- intermetallic Fe₄Ni₅Zn [Pmmm]: r²SCAN (remark: the magnetic order is undecided) net magnetic moment μ 1.45 Bohr magnetons per atom
- Ba6Y2Al4O15 [P2/c]: r²SCAN net magnetic moment μ 0.00 Bohr magnetons per atom
- chalcopyrite silver indium disulfide [I-42d]: r²SCAN+rVV10 net magnetic moment μ 0.00 Bohr magnetons per atom
- cubic perovskite caesium calcium hydride: r²SCANh net magnetic moment μ 0.00 Bohr magnetons per atom
- beta′-Mg₉Si₅: r²SCAN net magnetic moment μ 0.00 Bohr magnetons per atom
- tin niobium selenide SnNbSe₂ [P-6m2]: r²SCAN net magnetic moment μ 0.00 Bohr magnetons per atom
- intermetallic SrCo₂Al₉ [P6/mmm]: r²SCAN net magnetic moment μ 0.00 Bohr magnetons per atom
- S₅Sc₆Si [C2/m]: r²SCAN net magnetic moment μ 0.00 Bohr magnetons per atom